Calculated properties

Within r2SCAN, NaMgWN3 [Pca21] is found to have a magnetic moment per atom of 0.00 Bohr magnetons per atom.

TaNbS [P4/nmm] was studied in r2SCAN, where its magnetic moment per atom equals 0.00 Bohr magnetons per atom.